DFT results

| formula | space group | functional | average screening contribution to the Te 3d5/2 shift [eV] |
|---|---|---|---|
| Cu2Te3 | C2/m | DFT (r2SCAN) | 0.01 |